Computed values

AsMoO6Sr (2-1-12) surface in P312, O termination above O, O and SrMoAs, from the bulk band edges by r2SCAN+U -> VBM depth below vacuum 5.82 eV
SrMoO4 (strontium molybdate) in P21/c, point defect H_i, in the growth that favours it most by r2SCAN with HSE06 band edges -> E_f(q = +1, EF = E_VBM) -2.51 eV, E_f(q = 0, EF = E_VBM) 1.79 eV, E_f(q = -1, EF = E_VBM) 6.37 eV
Er2Ge2O7 in P41212, No. 92, Er antisite on the Ge site by DD-RSH-CAM (remark: further charges may be stable; 4f levels left out) -> acceptor ionization energy (0/-1) 2.85 eV, charge-state transition level (0/-1) under the CBM 4.71 eV
AsIn4Sb3 in P-43m, neutral point defect V_Sb, Sb-rich by r2SCAN+rVV10 -> defect formation enthalpy ΔHf 2.45 eV
yavapaiite-type BaGeO8P2 (100) surface, O termination above O and P, from the bulk band edges by r2SCAN -> VBM depth below vacuum 9.20 eV
Cd2Sr (011) surface in Imma, Sr termination above Cd by r2SCAN -> scalar surface stress ½ Tr f (positive if tensile) 0.2 N/m
BaTa2O6 (barium metatantalate) in Pmma, (001) face, half a layer of O termination above O, from the bulk band edges by HSE06 -> E_vac − E_CBM 3.66 eV
YF3, Zn migration by the interstitial mechanism, orthorhombic, charge +2 by CCSD(T) embedded in RPA+ (remark: this method missed its lab check) -> migration barrier along [0 1 0] 1.52 eV
CrF6Mo (11-20) surface in R-3, F termination above F and F, from the bulk band edges by HSE06 -> VBM depth below vacuum 7.06 eV
sillimanite (Al2O5Si), point defect Si_Al, site 4c at 0.15 0.25 0.36, in the growth that favours it most by r2SCAN with HSE06 band edges -> defect formation energy at mid-gap -0.01 eV
MnP-type PdSn (001) surface, Sn termination above Pd by r2SCAN -> scalar surface stress ½ Tr f (positive if tensile) -0.3 N/m
C13H10CdFNO5 (-111) surface in P-1, O (out of C2O2) termination above CHO (out of C2H5O2F), CH4OF (out of C2H5O2F), C2O (out of C2O2) and 2 C, from the bulk band edges by r2SCAN+rVV10 -> VBM depth below vacuum 7.17 eV